Computed values

Crystal, Symmetry, Case, Theory, Remark, Result, measured
Cd7 Hg1 S6 Se2, P3m1, -, Stillinger-Weber (force field), -, bulk modulus 60 GPa, -
BeSiN2, Pmn21, -, PBEsol, -, energy relative to the Pna21 order 134.5 meV/atom, -
kesterite Ag₂ZnSiS₄, -, -, HSE06, -, calculated band gap 2.8 eV, Ag2ZnSiS4 (Pc): optical gap 3.28 eV
Ge5 Si2, R3m, at 4.5 GPa, r2SCAN, -, calculated band gap 0.6 eV, -
C2 Fe2 Sm1, I4/mmm, -, PBEsol, -, elastic constant C13 93.21 GPa; elastic constant C33 201.5 GPa; elastic constant C44 64.68 GPa; largest spin moment on one atom 5.492 μB; Poisson's ratio (Hill average) 0.240; longitudinal speed of sound in a polycrystal 5.653 km/s, -
La1 O4 Y2, Cmcm, +0.75% biaxial strain in the (001) plane, HSE06, "doubtful: the average over energy may be far from the value at the Fermi level itself, and can even change the other way", density of states within about 0.4 eV of the Fermi level 0.138 states/eV per atom, -
Ag4 F3 H1, Pm-3m, -, r2SCAN, -, mean electron mass 0.46 electron masses, -
NiGe2, Cmce, -2% biaxial strain in the (010) plane, r2SCAN, -, volume 14 Å³ per atom, -
Zr3AlN, Cmcm, -, r2SCAN, -, calculated band gap 0.0 eV, -
C2 Ge3 Sn3, R3m, -, PET-MAD-S 1.6 (machine-learned potential), without LO-TO splitting, top optical phonon 655 cm⁻¹, -
Co4 Fe1 Hf1, F-43m, -, PBEsol, -, volume 12 Å³ per atom, -
In1 Sr2 Te4 Y1, P2/m, -, LDA, doubtful: it includes the strain energy of another functional's geometry, energy of formation -1.3 eV per atom, -
Al1 O3 Si1, P-31m, +1.5% biaxial strain in the (0001) plane, HSE06, -, lattice constant a 4.780 Å; lattice constant c 5.536 Å; density 3.124 g/cm³; mean distance to the nearest neighbour 1.717 Å; shortest distance from O to its first shell of neighbours 1.669 Å; longest distance from O to its first shell of neighbours 1.669 Å, -
C1 N1, Pnnm, at 8 GPa, HSE12s, -, volume 6 Å³ per atom, -
Sc1 Te2, Immm, "+1.5% uniaxial strain along [010], other dimensions held", MS-B86bl, -, density of states within about 0.2 eV of the Fermi level 0.321 states/eV per atom, -
Co3 Ni1, P-6m2, +1% biaxial strain in the (0001) plane, r2SCAN-L, -, volume 11 Å³ per atom, -